Calculated properties

In experiments on InSb (F-43m), the cohesive energy is 523 kJ/mol, or 2.71 eV per atom (298 K, enthalpy of atomization at 25 C). In experiments on InSb (cubic, F-43m), the density is 5.78 g/cm³. We ran r2SCAN+rVV10 on wurtzite InSb (space group P63mc) and found that its volumetric mass density is 5.67 g/cc, its signed distance to the hull of all other phases (positive above) is 9 meV per atom and its E_coh per atom is 2.91 eV atom⁻¹.

When GaPt3Na2 (space group R-3m) is calculated with DFT-r2SCAN, the volumetric mass density is 11.18 g/cc, the signed distance to the hull of all other phases (positive above) is -63 meV per atom, the E_coh per atom is 4.24 eV atom⁻¹ and the DOS at the Fermi level is 0.34 per eV per atom.

We ran PBE0 on ZnCa7Sr24O32 (space group R3m) and found that its volumetric mass density is 4.68 g/cc and its signed distance to the hull of all other phases (positive above) is 44 meV per atom.

In experiments on MoB2 (R-3m), the density is 7.12 g/cm³ (rhomb). In experiments on MoB2 (phase not stated), the cohesive energy is 446.1 kcal/mol, or 6.448 eV per atom (derived from formation enthalpy at 298 K). When rhombohedral molybdenum diboride is calculated with r2SCAN+rVV10, the volumetric mass density is 7.16 g/cc, the signed distance to the hull of all other phases (positive above) is -56 meV per atom, the E_coh per atom is 6.66 eV atom⁻¹ and the DOS at the Fermi level is 0.30 per eV per atom.

We ran DFT-PBEsol on In4SbAs3 (space group P-43m) and found that its volumetric mass density is 5.62 g/cc, its signed distance to the hull of all other phases (positive above) is 17 meV per atom and its DOS at the Fermi level is 0.00 per eV per atom.

When AgMn8Sr8Na7H48 (space group Cm) is calculated with DFT-r2SCAN, the volumetric mass density is 3.00 g/cc, the signed distance to the hull of all other phases (positive above) is 11 meV per atom and the E_coh per atom is 2.59 eV atom⁻¹.

When AlPd6 (space group R-3m) is calculated with r2SCAN+rVV10, the volumetric mass density is 10.80 g/cc, the signed distance to the hull of all other phases (positive above) is 80 meV per atom, the E_coh per atom is 4.66 eV atom⁻¹ and the DOS at the Fermi level is 0.77 per eV per atom.

We ran DFT-r2SCAN on Ti6B (space group P-31c) (no spin) and found that its volumetric mass density is 4.35 g/cc, its E_coh per atom is 4.94 eV atom⁻¹ and its DOS at the Fermi level is 1.387 per eV per atom.

We ran DFT-r2SCAN on NbHf7O16 (space group P1) and found that its volumetric mass density is 9.99 g/cc, its signed distance to the hull of all other phases (positive above) is 42 meV per atom and its E_coh per atom is 7.65 eV atom⁻¹.

We ran DFT-r2SCAN on Pd12Mn3Nb (space group P4/mmm) and found that its volumetric mass density is 10.58 g/cc, its signed distance to the hull of all other phases (positive above) is 40 meV per atom, its E_coh per atom is 4.45 eV atom⁻¹ and its DOS at the Fermi level is 0.66 per eV per atom.

When Be3Pd2Ir (space group P4/mmm) is calculated with DFT-r2SCAN, the volumetric mass density is 10.80 g/cc, the signed distance to the hull of all other phases (positive above) is -7 meV per atom, the E_coh per atom is 5.09 eV atom⁻¹ and the DOS at the Fermi level is 0.15 per eV per atom.

We ran DFT-r2SCAN on Pb2Pd3P (space group Cmc2_1) and found that its volumetric mass density is 10.90 g/cc, its signed distance to the hull of all other phases (positive above) is -10 meV per atom, its E_coh per atom is 3.93 eV atom⁻¹ and its DOS at the Fermi level is 0.30 per eV per atom.